crystal	case	theory	remark	signed height of the middle anion over the average metal z at s = 0.29 Å [angstrom]	signed height of the middle anion over the average metal z at s = 0.58 Å [angstrom]	signed height of the middle anion over the average metal z at s = 0.88 Å [angstrom]	signed height of the middle anion over the average metal z at s = 1.18 Å [angstrom]	signed height of the middle anion over the average metal z at s = 1.48 Å [angstrom]	signed height of the middle anion over the average metal z at s = 1.78 Å [angstrom]
single-layer α-In2Se3-structured In2SeTe2 with atomic planes Te/In/Se/In/Te from the bottom up	coherent P → −P switching at fixed lattice parameters, from the state with the 4-fold metal below and 6-fold above, s the all-atom path length	r2SCAN+rVV10	not checked against measurements	0.45	0.43	0.39	0.34	0.28	0.19